B1 C1 Li1 (P6_3/mmc)
functional: HSE06 hybrid DFT
calculated smallest direct band-gap energy Eg,dir: 1.95 eV

Ag1 Au1 S2 (C2/m)
functional: HSE06 hybrid DFT
calculated smallest direct band-gap energy Eg,dir: 1.24 eV
calculated Eg (with SOC): 0.23 eV

CaPtO3 (Cmcm)
functional: HSE06 hybrid DFT
calculated smallest direct band-gap energy Eg,dir: 3.21 eV
calculated Eg (with SOC): 3.14 eV

ZrTaN3 (Ibca)
functional: r2SCAN meta-GGA
calculated smallest direct band-gap energy Eg,dir: 1.03 eV

Hf1 O6 Pb2 Zr1 (Cm)
functional: HSE06 hybrid DFT
calculated smallest direct band-gap energy Eg,dir: 3.69 eV

Ca1 Ir2 P2 (P3_221)
functional: HSE06 hybrid DFT
calculated smallest direct band-gap energy Eg,dir: 0.72 eV
calculated Eg (with SOC): 0.57 eV

Hf1 O4 Sr2 (Pbam)
functional: HSE06 hybrid DFT
calculated smallest direct band-gap energy Eg,dir: 5.03 eV
calculated Eg (with SOC): 5.02 eV
crystal density: 6.68 g/cc
energy above the convex hull of competing phases: 39 meV per atom

S4 Se1 Zn5 (I-4)
functional: HSE06 hybrid DFT
calculated smallest direct band-gap energy Eg,dir: 3.06 eV
calculated Eg (with SOC): 3.01 eV
crystal density: 4.31 g/cc
energy above the convex hull of competing phases: 5 meV per atom

Cu2ZnSiTe2S2 (C2)
functional: HSE06 hybrid DFT
calculated smallest direct band-gap energy Eg,dir: 1.83 eV
calculated Eg (with SOC): 1.71 eV

AgCuAl2Te4 (I-4)
functional: HSE06+D3
calculated smallest direct band-gap energy Eg,dir: 2.33 eV
calculated Eg (with SOC): 2.12 eV
crystal density: 5.51 g/cc
energy above the convex hull of competing phases: 6 meV per atom

BiOI (P4/nmm)
functional: HSE06 hybrid DFT
calculated smallest direct band-gap energy Eg,dir: 2.73 eV
crystal density: 7.30 g/cc
energy above the convex hull of competing phases: -17 meV per atom
lab value: smallest direct gap 1.94 eV (298 K, optical absorption), density 7.92 g/cm³ (tetragonal, 298 K)

ZnMoO4 (P2/c)
functional: HSE06 hybrid DFT
calculated smallest direct band-gap energy Eg,dir: 3.78 eV
calculated Eg (with SOC): 3.75 eV
crystal density: 5.67 g/cc
energy above the convex hull of competing phases: 45 meV per atom
lab value: band gap 3.22 eV (wolframite); ZnMoO4 (P-1): density 4.34 g/cm³

Ge1 Te4 Y4 (C2/m)
functional: r2SCANh
calculated smallest direct band-gap energy Eg,dir: 1.19 eV
calculated Eg (with SOC): 0.31 eV
crystal density: 5.46 g/cc
energy above the convex hull of competing phases: -7 meV per atom

cubic SrF2 (Fm-3m), no spin
functional: r2SCAN meta-GGA
calculated smallest direct band-gap energy Eg,dir: 7.70 eV

Al4 As4 Cd1 Se1 (R3m)
functional: HSE06 hybrid DFT
calculated smallest direct band-gap energy Eg,dir: 2.42 eV

Li2 O6 Te1 W1 (P2_1/c)
functional: HSE06 hybrid DFT
calculated smallest direct band-gap energy Eg,dir: 4.88 eV

Bi2 Sn3 Te6 (R-3m)
functional: HSE06 hybrid DFT
calculated smallest direct band-gap energy Eg,dir: 0.57 eV
calculated Eg (with SOC): 0.00 eV

Al7 O48 Ru1 W12 (P1)
functional: HSE06 hybrid DFT
calculated smallest direct band-gap energy Eg,dir: 2.19 eV

Au1 Cs1 Te1 (Pmma)
functional: HSE06 hybrid DFT
calculated smallest direct band-gap energy Eg,dir: 1.80 eV
calculated Eg (with SOC): 1.70 eV

Ag1 Ga1 O4 Zn2 (I-42m)
functional: HSE06 hybrid DFT
calculated smallest direct band-gap energy Eg,dir: 1.94 eV
calculated Eg (with SOC): 1.60 eV

Hg1 Mg2 Te3 (P3m1)
functional: HSE06 hybrid DFT
calculated smallest direct band-gap energy Eg,dir: 1.37 eV
calculated Eg (with SOC): 1.07 eV

CuCdAlTe3 (Cm)
functional: HSE06 hybrid DFT
calculated smallest direct band-gap energy Eg,dir: 1.47 eV
calculated Eg (with SOC): 1.32 eV
crystal density: 5.40 g/cc
energy above the convex hull of competing phases: 19 meV per atom

CuZn2GaSe4 (I-4)
functional: r2SCAN+rVV10
calculated smallest direct band-gap energy Eg,dir: 0.96 eV

Au1 K1 O1 (I4/mmm)
functional: HSE06 hybrid DFT
calculated smallest direct band-gap energy Eg,dir: 3.03 eV